Calculations on PtAgCuAl (#131) with PBEsol yield a formation energy of -0.4 eV atom⁻¹.
With r²SCAN0+SOC, we obtain for Cd4MgZnSe5Te (#8) ((001) in-plane biaxial strain of -1%) a calculated direct gap E_g,dir of 2.450 eV, a strain energy of 1.232 meV per atom and a mean in-plane stress σ_∥ (positive = tensile) of -0.709 GPa.
Calculations on VCo3Ga2 (#123) with SOGGA yield a density of states within about 0.2 eV of the Fermi energy of 0.743 states/eV per atom, a VRH shear modulus G of 100.1 GPa, a Hill Young's modulus E_H of 260.9 GPa, a C11 of 337.2 GPa, a C12 of 141.3 GPa and a C13 of 185.7 GPa.
With rVV10, we obtain for Al2S3 (#12) (in the Ga2S3 lattice) a wavenumber of the lowest-lying optical phonon at the Brillouin zone centre (negative if imaginary) of 70.04 1/cm.